Calculated properties

formula & space group & case & functional & remark & result \\
\hline
CoSi & #198 & suspended (110)-oriented film, 1.86 nm in thickness,, 36-atomic-layer slab, Si-terminated on both sides, each cut 0.58 Å above the next Co/Si layer & DFT (r2SCAN) & magnetic here, unlike the bulk, perhaps spuriously; functionals differ widely on its moments & max. site magnetic moment 1.04 Bohr magnetons; lowest site magnetic moment (largest moment taken as positive) -0.04 Bohr magnetons; summed site magnetic moments Σm_i per 48-atom cell 5.28 Bohr magnetons \\
Ta2N & #164 & suspended 0.79 nm diameter [0001]-oriented nanowire, modeled as a periodic Ta12N6 cell of 18 atoms & DFT (r2SCAN) & magnetic here, unlike the bulk, perhaps spuriously & max. site magnetic moment 0.26 Bohr magnetons; lowest site magnetic moment (largest moment taken as positive) -0.18 Bohr magnetons; summed site magnetic moments Σm_i per 18-atom cell 0.84 Bohr magnetons \\
Mo & #229 & cleavage fracture on a (100) plane decorated with Al_Mo substitutional defects, Al coverage 2.52 atoms nm⁻² or 1 per 4 primitive 1×1 cells, no net cell charge, cleavage through a 1.58 Å interlayer gap & DFT (r2SCAN) & r2SCAN probably overstates the clean faces' magnetism & maximum atomic moment m_max at a rigid cleavage opening of 2.2 Å 0.57 Bohr magnetons; largest local moment μ_max in the unrelaxed, widely separated halves 0.95 Bohr magnetons \\